DFT results

When SiCl2I* → SiClI* + Cl* on the Si-terminated TaSi2(10-12) surface is calculated with rev-vdW-DF2, the stretched Si-Cl bond length in the TS geometry (bond breaking) is 2.65 Å, the magnitude of the imaginary vibrational wavenumber at the saddle point, slab kept rigid is 32 cm-1, the net charge on the adsorbate at the saddle point (Bader partitioning) is -0.70 e and the ZPVE correction to the forward barrier height is -0.01 eV. We ran rev-vdW-DF2 on the splitting of surface-bound SiCl2OCH(CH2N(CH3)2)(CH3) into surface-bound SiClOCH(CH2N(CH3)2)(CH3) and one Cl adatom on the NiSi2(111) slab terminated by silicon and found that its stretched Si-Cl bond length in the TS geometry (bond breaking) is 3.04 Å, its magnitude of the imaginary vibrational wavenumber at the saddle point, slab kept rigid is 66 cm-1, its net charge on the adsorbate at the saddle point (Bader partitioning) is -0.62 e and its ZPVE correction to the forward barrier height is -0.04 eV. We ran rev-vdW-DF2 on Cl loss from SiClN(C(CH3)(NCH3))(CH3)* to give SiN(C(CH3)(NCH3))(CH3)* + Cl* on the Co/Si-terminated (100) facet of CoSi and found that its stretched Si-Cl bond length in the TS geometry (bond breaking) is 2.92 Å, its magnitude of the imaginary vibrational wavenumber at the saddle point, slab kept rigid is 63 cm-1, its net charge on the adsorbate at the saddle point (Bader partitioning) is -0.32 e and its ZPVE correction to the forward barrier height is -0.01 eV. When the reaction SiH3Cl* → SiH3* + Cl* on Si-terminated C54-TiSi2(111) precovered with 10.3 Cl per nm² (1.36 nm² surface supercell) is calculated with rev-vdW-DF2 (remark: the layer has a lower arrangement that the search missed; the barrier may be too high, as the path starts above the reactants' lowest state; the surface itself rearranges; counts from the reactant's rearranged layer; the top may be too high, as its layer is in a higher form than the reactant's; may include a further rebuilding of the surface), the stretched Si-Cl bond length in the TS geometry (bond breaking) is 2.58 Å, the magnitude of the imaginary vibrational wavenumber at the saddle point, slab kept rigid is 134 cm-1, the net charge on the adsorbate at the saddle point (Bader partitioning) is -0.49 e and the ZPVE correction to the forward barrier height is -0.02 eV. When the reaction SiCl3N(CH3)2* → SiCl2N(CH3)2* + Cl* on Si-terminated IrSi(011) (axes b < a < c) is calculated with rev-vdW-DF2, the stretched Si-Cl bond length in the TS geometry (bond breaking) is 2.13 Å, the magnitude of the imaginary vibrational wavenumber at the saddle point, slab kept rigid is 98 cm-1, the net charge on the adsorbate at the saddle point (Bader partitioning) is -0.22 e and the ZPVE correction to the forward barrier height is -0.02 eV. We ran rev-vdW-DF2 on the reaction SiCl3OC(CH3)(CHC(CH3)(O))* → SiCl2OC(CH3)(CHC(CH3)(O))* + Cl* on Ru/Si-terminated CsCl-type RuSi(110) and found that its stretched Si-Cl bond length in the TS geometry (bond breaking) is 2.22 Å, its magnitude of the imaginary vibrational wavenumber at the saddle point, slab kept rigid is 50 cm-1, its net charge on the adsorbate at the saddle point (Bader partitioning) is -1.18 e and its ZPVE correction to the forward barrier height is -0.03 eV. We ran rev-vdW-DF2 on the transfer of one Cl atom from SiCl2N(C(CH3)(NCH(CH3)2))(CH(CH3)2)* to the Si-terminated CoSi2(111) surface, leaving SiClN(C(CH3)(NCH(CH3)2))(CH(CH3)2)* and found that its stretched Si-Cl bond length in the TS geometry (bond breaking) is 2.68 Å, its magnitude of the imaginary vibrational wavenumber at the saddle point, slab kept rigid is 109 cm-1, its net charge on the adsorbate at the saddle point (Bader partitioning) is -0.60 e and its ZPVE correction to the forward barrier height is -0.04 eV. We ran rev-vdW-DF2 on SiCl3F* → SiCl2F* + Cl* on the Si-terminated NbSi2(10-12) surface and found that its stretched Si-Cl bond length in the TS geometry (bond breaking) is 2.17 Å, its magnitude of the imaginary vibrational wavenumber at the saddle point, slab kept rigid is 80 cm-1, its net charge on the adsorbate at the saddle point (Bader partitioning) is -0.28 e and its ZPVE correction to the forward barrier height is -0.03 eV. When SiH2Cl2(ads) → SiH2Cl(ads) + Cl(ads) on the Mo(111) surface is calculated with rev-vdW-DF2 (remark: it probably has a faster way to split), the stretched Si-Cl bond length in the TS geometry (bond breaking) is 2.46 Å, the magnitude of the imaginary vibrational wavenumber at the saddle point, slab kept rigid is 92 cm-1, the net charge on the adsorbate at the saddle point (Bader partitioning) is -0.93 e and the ZPVE correction to the forward barrier height is 0.00 eV. When SiClF3* → SiF3* + Cl* on the Si-terminated Mo3Si(110) surface is calculated with rev-vdW-DF2, the stretched Si-Cl bond length in the TS geometry (bond breaking) is 2.14 Å, the magnitude of the imaginary vibrational wavenumber at the saddle point, slab kept rigid is 76 cm-1, the net charge on the adsorbate at the saddle point (Bader partitioning) is -0.31 e and the ZPVE correction to the forward barrier height is -0.03 eV.